compound	space group	case	method	remark	result
double perovskite Ba2ScSbO6	-	-	DFT (LDA)	-	average ε_∞ 4.547; orientationally averaged refractive index in the long-wavelength limit 2.132; linear birefringence (e-ray index minus o-ray index) 0.000
Cd3ZnSe3Te	Pm	-	EV93	doubtful	average ε_∞ 6.533; orientationally averaged refractive index in the long-wavelength limit 2.556
Pb2InNbO6	Fm-3m	-	GAM	-	average ε_∞ 6.462; orientationally averaged refractive index in the long-wavelength limit 2.542; linear birefringence (e-ray index minus o-ray index) 0.000
RbK2Ag3Sb2	R-3m	-	DFT-PBEsol	doubtful	average ε_∞ 9.139; orientationally averaged refractive index in the long-wavelength limit 3.023
PbZn3Se2Te2	Cm	-	DFT-PBEsol	-	average ε_∞ 10.17; orientationally averaged refractive index in the long-wavelength limit 3.189
LiAgGa2S4	I-42m	-	DFT-r2SCAN	-	average ε_∞ 5.333; orientationally averaged refractive index in the long-wavelength limit 2.309
BaLuO6Cl	P312	-	DFT-PBEsol	doubtful	average ε_∞ 3.973; orientationally averaged refractive index in the long-wavelength limit 1.993
Mg4AlGa3As4O4	P1	-	DFT-r2SCAN	-	average ε_∞ 7.061; orientationally averaged refractive index in the long-wavelength limit 2.657
HfTiRuPtSb2	Cc	+1.6% uniaxial strain parallel to [010]	DFT-PBEsol	doubtful	average ε_∞ 18.53; orientationally averaged refractive index in the long-wavelength limit 4.305
Y3Sc2InN6	C2/m	+3.6% uniaxial strain parallel to [010]	DFT-r2SCAN	doubtful	average ε_∞ 8.610; orientationally averaged refractive index in the long-wavelength limit 2.934
Pb2SbAsO4I2	Amm2	-	DFT-PBEsol	-	average ε_∞ 7.170; orientationally averaged refractive index in the long-wavelength limit 2.678
Ba2AgAs	Fm-3m	-	DFT-PBEsol	doubtful	average ε_∞ 29.36; lattice thermal conductivity (κ_xx + κ_yy + κ_zz)/3 at 300 K 1.000 W/(m·K); orientation-averaged phonon thermal conductivity at 300 K for isotopically pure material 1.001 W/(m·K); orientationally averaged refractive index in the long-wavelength limit 5.419
BeCd2ZnTe4	R3m	-	SG4	doubtful	average ε_∞ 8.767; orientationally averaged refractive index in the long-wavelength limit 2.961
AgAl3As2Te2	P-4m2	+1.6% biaxial strain in the (100) plane, other dimensions held	DFT-PBEsol	doubtful	average ε_∞ 9.759; orientationally averaged refractive index in the long-wavelength limit 3.124
BaScAgS2Se	Cmcm	at 3 GPa	DFT-PBEsol	doubtful	average ε_∞ 8.301; orientationally averaged refractive index in the long-wavelength limit 2.881
Sr2ScSbO6	Fm-3m	-	DFT-r2SCAN	-	average ε_∞ 3.868; orientationally averaged refractive index in the long-wavelength limit 1.967; linear birefringence (e-ray index minus o-ray index) 0.000
CsBe4P3	P4/mmm	-	DFT-r2SCAN	doubtful	average ε_∞ 7.345; orientationally averaged refractive index in the long-wavelength limit 2.710
RbAlPH	P63mc	-	r²SCAN+D3(BJ)	-	average ε_∞ 4.904; orientationally averaged refractive index in the long-wavelength limit 2.215; linear birefringence (e-ray index minus o-ray index) -0.326
BaSrZnTeO6	Cm	-	DFT-r2SCAN	-	average ε_∞ 4.098; orientationally averaged refractive index in the long-wavelength limit 2.024
Ba3SrNb2O9	P-3m1	-	DFT-r2SCAN	-	average ε_∞ 4.226; orientationally averaged refractive index in the long-wavelength limit 2.056; linear birefringence (e-ray index minus o-ray index) -0.082
Sr2LaTaSe6	R-3	on the lattice of Ba2LaTaSe6	DFT-PBEsol	doubtful	average ε_∞ 11.02; orientationally averaged refractive index in the long-wavelength limit 3.320
ilmenite-type ZnGeO3	-	-1.5% (11-20) biaxial strain	r²SCAN+D3(BJ)	-	average ε_∞ 3.986; orientationally averaged refractive index in the long-wavelength limit 1.997
Ac2NOCl	I-4m2	-	r²SCAN+D3(BJ)-ATM	-	average ε_∞ 4.626; orientationally averaged refractive index in the long-wavelength limit 2.151
YAgSSe	Cmm2	+2.25% uniaxial strain along [010]	DFT-r2SCAN	doubtful	average ε_∞ 7.465; orientationally averaged refractive index in the long-wavelength limit 2.732